First-principles data

fluorite-type BaF2, vacancy-mediated fluorine self-diffusion, 1+ charge state by r²SCAN => migration barrier for a nearest-neighbor hop of 3.10 Å 0.37 eV